Calculated properties

* amorphous InGaZnO4, In atom (bonded to 6 O; 3.52 Å from the defect) at interstitial H (charge -1; as H on metal; nearest metals Ga at 1.7 Å, Zn at 1.7 Å, Zn at 2.8 Å, Ga at 3.1 Å and Zn at 3.2 Å): LAK on r2SCAN geometries (remark: such values missed their lab check, which had only other elements; a learned potential made the glass; usually not the lowest form at this charge) ¹¹⁵In quadrupolar coupling constant C_Q -208 MHz